At the DFT (r2SCAN) level, orthorhombic LaMg₆Cu₆ (Immm, #71) shows a 450 nm reflectance of 60 %, a 550 nm reflectance of 66 %, a 633 nm reflectance of 73 % and a 650 nm reflectance of 74 %. At the DFT (r2SCAN) level, orthorhombic Cu₅AgZn₆ (Cmmm, #65) shows a density of electronic states at εF of 0.23 per eV per atom. According to DFT (r2SCAN), Fe3Pt4Ag (P4/mmm) has a ratio of absorption cross-section to particle volume for a small sphere suspended in water at wavelengths of 400 to 700 nm of 13 μm²/μm³ and a ratio of absorption cross-section to particle volume for a small sphere suspended in water at wavelengths of 700 to 1350 nm of 5.0 μm²/μm³. According to DFT (r2SCAN), CrAlB (Cmcm) has a Cr 3d projected DOS at the Fermi level (states/eV per Cr atom) of 0.73, an Al 3p projected DOS at the Fermi level (states/eV per Al atom) of 0.038 and a B 2p projected DOS at the Fermi level (states/eV per B atom) of 0.025. According to DFT (r2SCAN), Rh6PtAl (C2/m) has a color coordinate L* of 90, an a* value of 1, a colour coordinate b* of 3 and a CIE 1976 a,b chroma of 3. At the DFT (r2SCAN) level, rhombohedral Al₂O₃ (R3̄, #148) shows a hole eff. mass (ab plane) of 3.0 m0 and a mh* (∥ c) of 2.1 m0. At the DFT (r2SCAN) level, monoclinic Na₃HoSc₂Se₆ (C2/m, #12) shows a hole effective mass along the b axis of 0.46 m0, a mh* along a of 0.46 m0 and a mh* (⊥ ab plane) of 4.2 m0. At the DFT (r2SCAN) level, monoclinic AgCrTiS₄ (Cm, #8) shows an electron effective mass along b of 0.36 m0, a me* (22° from [101]) of 0.88 m0 and an effective mass mn* for electrons 22° away from the c axis of 17 m0.